pristine (110) facet of rutile-phase GeO2, etch step *OH + *OH → *O + H2O(g) (H2O forming from OH and a neighbouring OH; once the site has reacted with 2 HCl), cell area 1.07 nm² by r²SCAN+rVV10 (remark: sensitive to the slab's thickness) -> O-H distance at the transition state (a bond that the reaction forms) 1.27 Å, scissile O–H bond length in the transition structure 1.23 Å, transition-state O-Ge bond length, shorter of the two bonds broken 1.94 Å, O···Ge distance in the TS, longer of the two bonds that break 2.83 Å, transition-state imaginary frequency ν‡ (lower limit) 1382 cm⁻¹
bare (001) surface of monoclinic WO3, etch step *OH + *OH → *O + H2O(g) (H2O forming from OH and a neighbouring OH; once the site has reacted with 2 HF), 1.08 nm² supercell by r²SCAN+rVV10 -> O-H separation at the saddle point (bond formed in the reaction) 1.27 Å, O-H separation at the saddle point (bond broken in the reaction) 1.18 Å, O-W separation at the saddle point (bond broken in the reaction) 1.99 Å, ν_imag of the transition state (lower bound) 1160 cm⁻¹